Simulation summary

Within PBEsol+DMFT, GaNiAu₂ (#139) is found to have a theoretical E_gap of 0.00 eV. Y6AsPTe4 (P2/m) (1 + 1 superlattice) was studied in MS-PBEl, where its theoretical E_gap equals 0.00 eV. Within HSE06 hybrid DFT, Ti₂Si (#140) is found to have a theoretical E_gap of 0.00 eV. Within SG4, GaAlCd₄Mg₂ (#12) (superlattice with 2/2 periodicity) is found to have a theoretical E_gap of 0.00 eV.